DFT results

TiCoNiSi6 [P3m1], Fe_Co defect, 1 in 4 | DFT-PBE | energy of substitution 0.40 eV